DFT results

monoclinic Ga₃Al₂Sb₅ in C2 by DFT-r2SCAN -> E_form -0.24 eV per atom